Computed values

When a surface Al atom (bonded to 8 Al, and to O of the adsorbate; 0.2 Å above the adsorbate-free surface's top heavy atom; one of 2 alike) beside reacted RuO4 (split into O3Ru (on Al) and O (on Al)) on bare Al(111) (coverage 0.91 per nm²) is calculated with PBEsol ΔSCF on r2SCAN+rVV10 geometries (remark: its lab check passed, but had no case like this; other products may be lower), the core-level Al 2p3/2 binding energy (from the Fermi level, calibrated to one measured line) is 73.14 eV and the core-level Al 2p3/2 binding-energy shift (relative to the substrate's own line) is 0.50 eV.

We ran PBEsol ΔSCF on r2SCAN+rVV10 geometries on a surface Al atom (bonded to 3 O and Cl, and to N of the adsorbate; 1.9 Å below the adsorbate-free surface's top heavy atom) beside the adsorbed product of the step O-H* + SiH2(NEt2)2 → O-SiH2(NEt2)* + HNEt2 on chlorinated α-Al2O3(0001), with 5.1 terminal Cl and 5.1 bridging OH per nm² (coverage 0.73 per nm²) (remark: its lab check passed, but had no case like this; its calibration, in a metal, may not carry over; the product may have lower forms) and found that its core-level Al 2p3/2 binding energy (from the vacuum level of the adsorbate-free surface, calibrated to one measured line) is 80.69 eV.